Simulation summary

IrPS3Se (P-1), Bi incorporated on the Se sublattice, 1 out of 6 / rVV10 / substitution energy: 1.20 eV
stannite Cu2HgGeS4 (I-42m), Cd incorporated on the Cu sublattice, 1 out of 8 / r2SCAN+rVV10+SOC (remark: doubtful: it includes the strain energy of another functional's geometry) / substitution energy: 0.49 eV